compound & space group & functional & remark & result \\
\hline
SnGeO2 & Pc & DD-RSH-CAM & - & computed E$_g$ 2.7 eV \\
InTeCl & C2/m & rev-vdW-DF2 & doubtful: the cells may differ in a second way, such as a distortion that only some of them made, so their differences needn't come from the stated change & harmonic mean of the directional hole effective masses 0.375 m_0 \\